Calculated properties

a mean-field microkinetic model on RPBE//rev-vdW-DF2 (worse than guessing on published processes) predicts that Ir deposition on Ir(111) by thermal ALD with sequential exposures to the amidinate Ir(Me-amd)(CO)2 and to CH3CH(CH3)OH (doses: 10 Pa for 2 s then 100 Pa for 10 s, with 5 s purges, Me-amd: N,N'-dimethylacetamidinate) (remark: this model missed its lab check; the model has no sink for the precursor's carbon, so any that stays limits growth; no growth of Ir, with solid C favoured; that may be false, as this functional puts deposition too far uphill; not yet steady) has a net Ir deposition per ALD cycle at 300 °C of 0.14 atoms/nm².